{"compound": "Si (001) (2×1 phase, H-capped elsewhere)", "system": "band of the umbrella of GeH3 bonded to Ge (one mode per cell) at the reacting site after the step GeH4(g) → GeH3* + H* (at the two atoms of one dimer (bare Ge and bare Ge)), 2.4 nm² cell", "method": "DFT (PBEsol)", "remark": "the product may have lower forms", "harmonic wavenumber [cm-1]": 732}
{"compound": "Q³ α-cristobalite SiO2(101) surface (4.9 SiOH nm⁻²)", "system": "band of the bend of OH bonded to Si (one mode per cell) at the reacting site after the step O-H* + Hf(NEtMe)4 → O-Hf(NEtMe)3* + HNEtMe, 1.6 nm² cell", "method": "r²SCAN+rVV10", "remark": "such values missed their lab check in r2SCAN+rVV10; the product may have lower forms", "harmonic wavenumber [cm-1]": 1209}
{"compound": "β-Si3N4(0001) (NH2: 6.0 nm⁻², NH: 6.0 nm⁻²)", "system": "band of the bend of NH bonded to two Si (one mode per cell) at the reacting site before the step N-MoF5* + N2H4 → N-MoF4(NHNH2)* + HF (earlier: MoF6 binds at N-H and loses F as HF; one surface proton had also moved), 1.5 nm² cell", "method": "DFT (PBEsol)", "remark": "such values missed their lab check in r2SCAN+rVV10", "harmonic wavenumber [cm-1]": 1202}